Computed values

bare (100) face of TiN, reaction Ru(EtCp)2 → C14H17Ru* + H* (by C-H scission, on the surface's metal atoms; Ru(EtCp)2 = bis(ethylcyclopentadienyl)ruthenium) at a full inhibitor layer of (dimethylamino)dimethyl(octyl)silane (bound by SiMe2(nOct)(NMe2) → SiC12H28N* + ½ H2; 1.1 per nm²), less one molecule per cell,, 1.78 nm² periodic slab model; rev-vdW-DF2//r2SCAN+rVV10 (remark: not checked against measurements; its electronic state is in doubt); transition-state energy (relative to the separated reactants): 0.52 eV; activation barrier (from the adsorbed state): 1.61 eV; shift of the transition-state energy by the inhibitor (inhibited less uninhibited surface, each at its best site): 0.03 eV
amorphous HfO₂ surface with an OH density of 6.7 nm⁻², reaction [C6H5O3P]H* + HfCl4 → [C6H5O3P]HfCl3* + HCl at a full inhibitor layer of phenylphosphonic acid (bound by PhPO3H2 + OH* → PC6H5O3* + H* + H2O; 3.3 per nm²), less one molecule per cell,, 1.19 nm² periodic slab model; optB88-vdW//r2SCAN+rVV10 (remark: not checked against measurements; one patch of a glass that a learned potential made); transition-state energy (relative to the separated reactants): -0.89 eV; activation barrier (from the adsorbed state): 0.75 eV; reaction energy (from the separated reactants to the adsorbed products): -1.15 eV; reaction energy (from the separated reactants to the separated products): -0.80 eV
bare tungsten(110), reaction MoO2(acac)2 → C10H13MoO6* + H* (by C-H scission; MoO2(acac)2 = bis(acetylacetonato)dioxomolybdenum) at a full inhibitor layer of (dimethylamino)trimethylsilane (bound by SiMe3(NMe2) → SiC5H14N* + ½ H2; 2.0 per nm²), 1.48 nm² periodic slab model; rev-vdW-DF2//r2SCAN+rVV10 (remark: not checked against measurements); transition-state energy (relative to the separated reactants): 0.38 eV; activation barrier (from the adsorbed state): 2.46 eV; shift of the transition-state energy by the inhibitor (inhibited less uninhibited surface, each at its best site): 5.80 eV; reaction energy (from the separated reactants to the adsorbed products): -0.31 eV
bare ruthenium(0001), reaction Rh(acac)3 → C15H20O6Rh* + H* (by C-H scission; Rh(acac)3 = tris(acetylacetonato)rhodium), 1.57 nm² periodic slab model; r2SCAN+rVV10 (remark: this method missed its lab check on barriers); transition-state energy (relative to the separated reactants): -3.44 eV
amorphous SiO₂ surface with an OH density of 4.1 nm⁻², reaction O-H* + RuCpEt(CO)2 → O-Ru(C5H5)(CO)2* + C2H6 (RuCpEt(CO)2 = dicarbonyl(cyclopentadienyl)(ethyl)ruthenium) at a full inhibitor layer of acetic acid (bound by AcOH + OH* → C2H3O2* + H2O; 3.4 per nm²), 1.45 nm² periodic slab model; optB88-vdW//r2SCAN+rVV10 (remark: not checked against measurements; a higher saddle may lie on the way; a spectator ligand has slipped on or left its metal; an unconfirmed saddle; one patch of a glass that a learned potential made; the slab has a lower form); transition-state energy (relative to the separated reactants): 2.27 eV; activation barrier (from the adsorbed state): 3.22 eV; shift of the transition-state energy by the inhibitor (inhibited less uninhibited surface, each at its best site): 2.43 eV
amorphous Al2O3 with 7.2 OH per nm², reaction O-[C3H9Si]* + InMe3 → O-InMe2* + [C3H9Si]Me (InMe3 = trimethylindium) at a full inhibitor layer of (dimethylamino)trimethylsilane (bound by SiMe3(NMe2) + H* → SiC3H9* + C2H7N; 2.7 per nm²), 1.11 nm² cell; rev-vdW-DF2//r2SCAN+rVV10 (remark: not checked against measurements; one patch of a glass that a learned potential made; the slab has a lower form); transition-state energy (relative to the separated reactants): 1.39 eV; activation barrier (from the adsorbed state): 1.99 eV; reaction energy (from the separated reactants to the adsorbed products): -0.04 eV; reaction energy (from the separated reactants to the separated products): 0.46 eV
amorphous MoO3 with 4.1 OH per nm² (a model of molybdenum's native oxide), reaction [C4H10O3P]* + Ru(tmm)(CO)3 → [C4H10O3P]Ru(tmm)(CO)2* + CO (Ru(tmm)(CO)3 = tricarbonyl(trimethylenemethane)ruthenium) at a full inhibitor layer of butylphosphonic acid (bound by BuPO3H2 + OH* → PC4H10O3* + H2O; 3.4 per nm²), less one molecule per cell,, 1.46 nm² cell; r2SCAN+rVV10 (remark: not checked against measurements; a structure isn't fully relaxed; from a constrained structure, not a true saddle; its electronic state is in doubt; may be too low, as electrons probably enter the slab's coarsely sampled conduction band; one patch of a glass that a learned potential made; the reference layer relaxed to a lower form); transition-state energy (relative to the separated reactants): 1.22 eV; activation barrier (from the adsorbed state): 1.83 eV
bare Cu(111), reaction HfCp(OMe)3 → Hf(C5H5)(OMe)2* + OMe* (HfCp(OMe)3 = (cyclopentadienyl)trimethoxohafnium) at a full inhibitor layer of acetic acid (bound by AcOH → C2H3O2* + ½ H2; 6.7 per nm²), 1.48 nm² cell; r2SCAN+rVV10 (remark: not checked against measurements; an unconfirmed saddle; the inhibitors move aside, over an unknown barrier); transition-state energy (relative to the separated reactants): 1.39 eV; activation barrier (from the adsorbed state): 1.90 eV; shift of the transition-state energy by the inhibitor (inhibited less uninhibited surface, each at its best site): 2.14 eV